1. cubic GaP, magnesium at the gallium position complexed with magnesium at the gallium position, charge -1, spin 1/2, about C2v symmetry, nucleus: P with 3 Ga at 2.33 to 2.35 Å and 1 Mg at 2.48 Å, 3.89 Å from the atom with the most spin, mean of 2 alike: HSE06 (remark: probably depends on the cell's size; the isotropic part lacks core polarization) ³¹P Fermi contact hyperfine constant 45.6 MHz, ³¹P dipolar HFC A_dip (A∥ = A_iso + 2A_dip) 37.2 MHz